We ran DFT (LDA) on Ta2Nb2CrWN6 in P-6 (remark: doubtful: it includes the strain energy of another functional's geometry) and found that its formation energy is -1.10 eV per atom.
When tetragonal Ga3AsSb2 in I-4m2 (+3% biaxial strain in the (001) plane) is calculated with DFT (LDA), the lattice constant a is 4.313 Å, the lattice constant c is 17.14 Å, the density is 5.496 g/cm³, the mean distance to the nearest neighbour is 2.571 Å, the shortest distance from As to its first shell of neighbours is 2.520 Å and the longest distance from As to its first shell of neighbours is 2.520 Å.
We ran optB86b-vdW on cubic rubidium copper trifluoride (on the lattice of RbMnF3) and found that its density of states within about 0.4 eV of the Fermi level is 0.394 states/eV per atom.
We ran DFT-PBEsol on tetragonal PtO (platinum(II) oxide) in P42/mmc (remark: without LO-TO splitting) and found that its highest zone-center phonon frequency is 634 cm⁻¹. Measurements on PtO (P42/mmc) find a highest zone-centre phonon of 657 cm⁻¹ (B1g, highest of Raman-active modes only, Raman scattering).